Simulation summary

Calculations on Ba₂ZrRuO₆ (barium zirconium ruthenium oxide) in Fm-3m, cubic ((001) biaxial strain, ε = -3%) with DFT-PBE yield a net magnetic moment μ of 0.20 μ_B/atom.
Calculations on Sr₂HfRuO₆ (strontium hafnium ruthenium oxide) in C2/m, monoclinic ((001) biaxial strain, ε = +4.5%) with MS2 yield a net magnetic moment μ of 0.20 μ_B/atom.
Calculations on Mo3FeN4 in P2/m (+3% uniaxial strain along [010], other dimensions held) with RPBE yield a net magnetic moment μ of 0.37 μ_B/atom.
Calculations on CoFe intermetallic in R-3m, rhombohedral with DFT-PBEsol yield a net magnetic moment μ of 0.00 μ_B/atom. Measurements on CoFe (ordered CsCl type, Pm-3m) find a saturation moment per atom of 2.5 μB (298 K, atomically ordered, approximate value).
Calculations on a 2D slab of VZrSe₄ (vanadium zirconium selenide) (in-plane ε_xx = ε_yy = +1.2%) with DFT-HSE06 yield a net magnetic moment μ of 0.21 μ_B/atom.
Calculations on NiCu intermetallic in C2/m, monoclinic (applied [001]–[010] shear of +3.6%) with PW91 yield a net magnetic moment μ of 0.10 μ_B/atom.
Calculations on BaSr₄V₅O₁₅ (barium strontium vanadium oxide) in P4/mmm, tetragonal with DFT-r2SCAN yield a net magnetic moment μ of 0.20 μ_B/atom.
Calculations on RbFeSnO4 in P31c with DFT-r2SCAN yield a net magnetic moment μ of 0.00 μ_B/atom.